Q: What does PET-OMat-S (machine-learned potential) give for an atomically thin sheet of ordered InI₀.₆₂₅Cl₀.₃₇₅ (remark: doubtful: the cell and its end members may not have kept one structure)?
A: The mixing energy relative to isostructural InI and InCl sheets is 19.57 meV/atom.